Simulation summary

| compound | space group | theory | remark | result |
|---|---|---|---|---|
| ThTe(100) [Pm3̄m] deposited on Ca₃Ti₂O₇(100) [Cmc2₁] | - | r²SCAN+rVV10 with HSE06 band edges | this method failed a lab check: a barrier's change between two metals on one substrate | n-type barrier height 0.0999 eV; p-type barrier height 3.93 eV |
| Cmcm AgCuS(110) on I4/mmm SrO2(001), fit 2 | - | r²SCAN+rVV10 | - | ideal work of separation 0.384 J m-2; minimum distance across the interface d_min 1.97 Å; interface dipole 1.22 eV |
| GaSb(110) [F4̄3m]/Y₃Al₅O₁₂(110) [Ia3̄d] heterojunction | - | r²SCAN+rVV10 with HSE06 band edges | - | valence band offset of GaSb with respect to Y₃Al₅O₁₂ 3.99 eV; conduction band offset of GaSb with respect to Y₃Al₅O₁₂ -1.64 eV |
| KNbO₃(010) [Amm2]/Mg₂Ge(111) [Fm3̄m] interface | - | r²SCAN+rVV10 | - | ideal work of separation 1.03 J m-2; minimum distance across the interface d_min 1.92 Å; interface dipole 0.861 eV |
| Hf-terminated SrHfO₃(010)/Pt(111) interface | - | r²SCAN+rVV10 | this method failed a lab check: a work of adhesion's change between two substrates | ideal work of separation 1.46 J m-2; Wad (capped at 2γ_metal) 1.46 J m-2; equilibrium wetting angle θeq 108 degrees |
| Hf₃AlC | Cmcm | DFT-r2SCAN | - | area of the smallest cell lattice-matched to 4H-SiC(0001) to within 2% 156 Å²; misfit strain for the best simple match to 4H-SiC(0001) 12.1 % |
| TiN(100) [Fm3̄m]/GaSb(100) [F4̄3m] interface | - | r²SCAN+rVV10 | - | minimum distance across the interface d_min 2.02 Å; interface dipole -1.52 eV |
| Pnnm NiSb2(010) on Fm-3m PtIn2(111), fit 2 | - | r²SCAN+rVV10 | - | ideal work of separation 1.44 J m-2; minimum distance across the interface d_min 2.63 Å; work function of NiSb₂ minus that of PtIn₂ 0.367 eV |
| In(101) [I4/mmm]/Sb₂Te₃(0001) [R3̄m] interface | - | r²SCAN+rVV10 | this method failed a lab check: work of separation | ideal work of separation 0.463 J m-2 |
| HgCdTe₂(100) [P4̄m2] [zincblende (110)]/Ba₃V₂O₈(011̄2) [R3̄m] heterojunction | - | r²SCAN+rVV10 with HSE06 band edges | - | valence band offset of HgCdTe₂ with respect to Ba₃V₂O₈ 2.60 eV; conduction band offset of HgCdTe₂ with respect to Ba₃V₂O₈ -2.31 eV |
| Ti₄CN₃ | R3̄m | DFT-r2SCAN | - | density ρ 5.29 g/cm³; decomposition energy (negative if stable) 11 meV per atom; cohesive energy 6.81 eV/atom; DOS(EF) 0.35 per eV per atom |
| Co₂Si(100) [Pnma]/AlP(110) [F4̄3m] interface | - | r²SCAN+rVV10 | this method failed a lab check: work of separation | ideal work of separation 3.16 J m-2 |
| Hf₅Te₄(100) [I4/m] deposited on Te(101̄0) [P3₁21], lattice match 2 | - | r²SCAN+rVV10 with HSE06 band edges | this method failed a lab check: a barrier's change between two metals on one substrate | n-type barrier height 0.418 eV; p-type barrier height -0.00604 eV |
| P63mc ZnO(11-20) on F-43m GaP(100) | - | r²SCAN+rVV10 | - | ideal work of separation 1.57 J m-2; minimum distance across the interface d_min 1.89 Å; interface dipole 0.411 eV |
| BiOF(001) [P4/nmm]/BaMg₂P₂(0001) [P3̄m1] heterojunction | - | r²SCAN+rVV10 with HSE06 band edges | - | valence band offset of BiOF with respect to BaMg₂P₂ -3.37 eV; conduction band offset of BiOF with respect to BaMg₂P₂ -0.919 eV |
| Al(111) [Fm3̄m]/Na₂Se(111) [Fm3̄m] interface | - | r²SCAN+rVV10 | - | minimum distance across the interface d_min 2.94 Å; interface dipole 1.55 eV |